[r2SCAN meta-GGA] BaSr3Zn4In4 in Pm: average distance from Ba to its 16 nearest neighbors = 3.698 Å, average distance from Sr to its 16 nearest neighbors = 3.653 Å